Simulation summary

According to revPBE, VO$_2$(B) [C2/m] has a magnetic moment per atom of 0.3 μB per atom. According to DFT (PBE), a neutral missing O atom (v$_\text{O}$) in a sheet of PbO (36-atom cell) has an E$_{vac}$ − E$_{VBM}$ of 3.2 eV.